Calculated properties

## KGeVCl6 [P312], (11-20) face, 9.8 Å thin film
r2SCAN+rVV10 results
surface energy: 0.20 J m⁻²

## LaPt2Ge [Cmcm], (001) face, 12.5 Å thin film
hybrid DFT (HSE06) results
remark: doubtful: it includes the strain energy of another functional's geometry
surface energy: 1.02 J m⁻²

## Y2ZrAs3 [I4/mmm], (110) face, 11.3 Å thin film
DFT-PBEsol results
surface energy: 0.71 J m⁻²

## AgCu5Zn4 [P4/mmm], (110) face, 4.2 Å thin film
PET-OMAD-S (machine-learned potential) results
remark: doubtful: the cells may differ in a second way, such as a distortion that only some of them made, so their differences needn't come from the stated change
surface energy: 1.26 J m⁻²

## Sr2Sb [I4/mmm], (100) face, 9.9 Å thin film
DFT (LDA) results
remark: doubtful: it includes the strain energy of another functional's geometry
surface energy: 0.54 J m⁻²

## Ti3Ru [Immm], (100) face, 9.2 Å thin film
PET-OMAD-S (machine-learned potential) results
surface energy: 2.39 J m⁻²

## TaPd [P4/mmm], (110) surface, 9.8 Å film
MACE-MPA-0 (machine-learned potential) results
surface energy: 2.33 J m⁻²

## LaPd4In2 [I4/mmm], (101) surface, 8.7 Å film
hybrid DFT (HSE06) results
remark: doubtful: it includes the strain energy of another functional's geometry
surface energy: 1.04 J m⁻²